the gas-phase protolysis SiH2Cl2 + (CH3)3CNH2 → SiH2ClNHC(CH3)3 + HCl by PBE0-D3(BJ)//ωB97X-D3(BJ) => enthalpy of reaction at 298 K 24.1 kJ mol⁻¹
the gas-phase reaction Rh(acnac)3 + H2 → RhH(acnac)2 + Hacnac, acnac: 4-methylamino-3-penten-2-onato by ωB97M(2)//PBE0-D3(BJ) (remark: not checked against measurements) => reaction enthalpy at 298 K 84.2 kJ mol⁻¹
the gas-phase reaction WOF2 → WOF + F by ωB97M-V//PBE0-D3(BJ) => reaction enthalpy at 298 K 587.2 kJ mol⁻¹
gas-phase protolysis ScCp3 + HCOOH → Sc(HCOO)Cp2 + CpH by PBE0-D3(BJ)//ωB97X-D3(BJ) (remark: the same calculation in ωB97M-V missed its lab check on transition metals' reaction enthalpies) => enthalpy of reaction at 298 K -120.8 kJ mol⁻¹